Simulation summary

At the r2SCAN level, NaSc6N2 [P-3m1, trigonal] (remark: the magnetic order is undecided) shows a net spin moment of 0.25 μ_B/atom.
At the r2SCAN+rVV10 level, interstitial H in Be2GeSiAs4 [Pc] shows an E$_b$ of one added H atom of -1.67 eV, a change in cell volume induced by one extra hydrogen atom of 1.1 Å3 and a change in total magnetic moment of the cell on adding one H atom of 0.00 Bohr magnetons.